[r²SCAN] cubic IrMnSnTi [F-43m]: effective mass of electrons = 0.68 m₀
[PET-OMat-S (machine-learned potential)] trigonal Pd3PtTe8 [P-3m1], (10-10) surface, thickness t = 3.5 Å: specific surface energy = 0.19 J/m2
[HSE] Ta5Sb4 [I4/m], neutral Ta vacancy (13-fold site), 27-atom cell: density of states N(E) averaged over approximately EF ± 0.4 eV = 0.368 states/eV per atom
[r²SCAN+SOC] α-NbPd3, Hf substituting for Nb, substituted fraction x = 1/9: energy of substitution = -1.59 eV
[r²SCAN] tetragonal NbSiY [P4/nmm], Ta substituting for Nb, substituted fraction x = 1/8: density of states N(E) averaged over approximately EF ± 0.4 eV = 0.750 states/eV per atom
[GGA-PBEsol] orthorhombic Ca7In3O2 [Cmmm], neutral In-site vacancy (next to 10 Ca and 2 In), 24-atom supercell, elemental reference states (remark: doubtful: it relaxed to a cell whose proportions differ from the given one's by over 8%): energy of formation = 2.31 eV
[GGA-PBEsol] MoTa4, film with its surfaces parallel to the (001) planes, film thickness ~8 Å, {100}-oriented with respect to the parent cubic axes, V in place of the outermost Ta: workfunction = 3.55 eV
[HSE] trigonal F6Li2Zr [P-31m], (11-20) surface, thickness t = 10.0 Å: specific surface energy = 0.69 J/m2
[GGA-PBEsol] cubic Ba2BiFeO6 [Fm-3m] (remark: not the ground state): V/N = 14.0 Å3/atom
[GGA-PBEsol] orthorhombic BaGe2NiZn [F222]: density of states N(E) averaged over approximately EF ± 0.4 eV = 0.565 states/eV per atom, Voigt–Reuss–Hill shear modulus = 26.06 GPa, E_VRH = 69.35 GPa, νH = 0.331, longitudinal wave velocity of the polycrystalline aggregate = 3.868 km/s, transverse acoustic velocity vT in polycrystalline form = 1.945 km/s
[HSE] D0a Cu3Ti: density of states N(E) averaged over approximately EF ± 0.2 eV = 0.524 states/eV per atom
[r²SCAN] orthorhombic ScSnZn [Pnma], (001) surface, thickness t = 12.3 Å: workfunction = 4.37 eV